Calculated properties

According to r2SCAN+rVV10, bis(tert-butylimido)bis(dimethylamido)molybdenum adsorbed on hydroxylated m-ZrO₂(1̄11), bridging OH coverage 4.5 nm⁻² (A = 1.33 nm² per cell) (remark: includes a rearrangement of the surface) has a change in surface dipole moment per simulation cell upon adsorption (positive when its positive end faces outward) of 0.52 e Å, a zero-point vibrational energy correction to E_ads of 0.18 eV and a ΔS_ads^harm at 250 °C, 1 bar of -319 J/(mol K). According to r2SCAN-D4/SMD//B3LYP-D4, the aqueous cleavage of the In-N bond of In(OH)2(H2O)-NH2 (a cluster model of InN) by water (3 further explicit waters, in pure water, hydrolysis) (remark: this method missed its lab check; the change with temperature is unreliable; the metal has fewer neighbors than in many solids, so may react far more easily than its film; the metal may hold too few waters; ωB97M-V's barriers on metals are below measured ones) has a base-10 logarithm of the per-bond Eyring rate (s⁻¹) in neat water at 80 °C of 6.8 and a base-10 logarithm of the per-bond Eyring rate (s⁻¹) in neat water at 160 °C of 6.8. According to optB88-vdW//rev-vdW-DF2, fluorine transfer from TiNF* to the N/Ti-terminated TiN(100) surface to give TiN* and F* (remark: the same calculation in rev-vdW-DF2 missed its lab check) has an activation barrier relative to the adsorbed reactant of 1.72 eV. According to DD-RSH-CAM, interstitial C in AlSb (F-43m) (remark: a lower state may be missing; spin-orbit coupling matters here, and is left out; this method missed its lab check) has an ε(+/0) − Ev of 0.26 eV and an Ec − ε(+/0) of 1.53 eV. According to DFT (LDA), a 5-layer stack of GaSe in AbbA BccB AbbA BccB AbbA stacking (stacking order: bottom → top, anions: uppercase) (remark: not checked against measurements) has a valence-band maximum (VBM) vs. vacuum above the slab of -5.249 eV and a conduction band minimum relative to the top vacuum level of -4.145 eV. At the r2SCAN+rVV10 level, a full inhibitor layer of CF3COOH (bound by CF3COOH + OH* → C2O2F3* + H2O) on a-HfO₂ (6.7 OH/nm²) (A = 1.19 nm², θ = 4.2 molecules nm⁻²) (remark: one patch of a glass that a learned potential made) shows a largest opening diameter after removal of the most weakly bound molecule of 3.4 Å, a fractional surface coverage by the molecules' van der Waals spheres of 0.78, a widest opening diameter of 2.4 Å and a mean h_top of the molecules, measured from the surface of 2.5 Å. At the rev-vdW-DF2 level, the H-elimination step cyclo[CH(O)CHCHCHCHCH]* → cyclo[CCHCH(O)CHCHCH]* + H* on an Ir(211) slab shows a r(C···H) of the scissile bond in the transition structure of 1.62 Å, a rigid-slab imaginary frequency at the first-order saddle point, given as a positive number of 895 cm^-1, a net Bader charge of the adsorbate at the transition state of -0.58 e and a zero-point vibrational energy correction to the forward reaction barrier of -0.19 eV. At the PBE0-D3(BJ) level, gaseous AsH2(NEt2) shows an electric dipole moment of 0.95 D, a HOMO eigenvalue of -6.34 eV, a calculated HOMO-LUMO separation of 6.07 eV, a ZPVE of 406.5 kJ mol⁻¹, an absolute entropy at 298 K (standard state) of 388 J/(mol K) and a harmonic frequency of the strongest IR band of 2085 cm^-1. According to r2SCAN+rVV10, t-phase Hf₀.₅Zr₀.₅O₂ (space group P42/nmc) with 6.25 cation% La and 6.25 cation% P (unstressed, disorder represented by a single Hf₁₄Zr₁₄La₂P₂O₆₄ quasirandom cell) (remark: the tetragonal cell is distorted, and is tetragonal only on average) has an ECN(La) of 7.7, an average bond length lav of La of 2.424 Å, an ECN(Hf) of 6.2, an average bond length lav of Hf of 2.118 Å, an ECN(Zr) of 6.4 and an average bond length lav of Zr of 2.140 Å. According to DFT-r2SCAN, a nearest-neighbor Ga_Si–F_C pair in 4H-SiC (4H polytype, charge +2, C1 symmetry, atom: the defect's F, with 2 Si as neighbours) has an on-site force constant along the stiffest axis (all other atoms fixed) of 6.13 eV/Å², an on-site IFC (intermediate axis, other atoms fixed) of 5.07 eV/Å² and a self-force constant along the softest principal axis with the rest of the lattice frozen of 2.72 eV/Å². At the HSE06 on r2SCAN geometries level, Fe on Ga's site at the I2 stacking fault on (0001) in GaN (P63mc) (charge 0) (remark: not checked against measurements) shows a segregation energy at the site closest to the fault plane (negative = bound) of 0.001 eV and a ΔE_seg (most favorable site near the fault, negative = segregation favored) of 0.000 eV. At the r2SCAN-D4//ωB97X-D3(BJ) level, an intermediate of the gas-phase ligand exchange Ti(N(CH3)2)2Cl2 + AlH3 → TiH(N(CH3)2)Cl2 + AlH2(N(CH3)2) (S = 0, new bonds formed and old bonds not yet broken) (remark: not checked against measurements) shows a ΔH_298 with respect to the isolated reactants of -131.9 kJ mol⁻¹. According to RPBE//rev-vdW-DF2, O₂ on RuAl(100) with Al termination and an O precoverage of 16.7 per nm² (in-plane cell area 1.07 nm²) (remark: the same calculation in rev-vdW-DF2 missed its lab check on clean surfaces; the surface itself rearranges; the layer rearranges into a lower form than its reference; it may split as it lands; the layer has a lower arrangement that the search missed) has a binding energy to the surface (negative if bound) of -1.37 eV and a change in E_ads with respect to the pristine surface (positive = less strongly bound) of 1.51 eV. At the ωB97M-V//ωB97X-D3(BJ) level, the gas-phase dissociation BBr3(OMe2)⁺ → BBr2(OMe2) + Br⁺ (remark: not checked against measurements) shows a dissociation energy D_0 of 6.80 eV. At the RPBE + harmonic transition-state theory on rescaled r2SCAN geometries and vibrations level, an extra H atom in amorphous WN (mean over cells, no tunneling) (remark: not checked against measurements; for H in metallic glasses such barriers are mostly above the measured ones; a learned potential made the glass; may be off by several orders of magnitude) shows a decadic logarithm of the 25 °C diffusion constant in m²/s of -28.5, a decadic logarithm of the 100 °C diffusion constant in m²/s of -24.0 and a decadic logarithm of the 400 °C diffusion constant in m²/s of -16.1. According to transition-state theory on optB88-vdW//r2SCAN+rVV10, butanethiol adsorbed on Si(110), with one H on each top Si atom (1.25 nm² cell, gas at 10 Pa) (remark: not checked against measurements) has a log10 of the equilibrium site occupancy (fraction of sites) by the intact molecule at 250 °C, neglecting reactions of -8.1.